With r²SCAN, we obtain for Cm2MoN4 [#70] a N quadrupolar coupling magnitude of 0.909 MHz and a highest nuclear quadrupole resonance frequency of nitrogen of 0.894 MHz.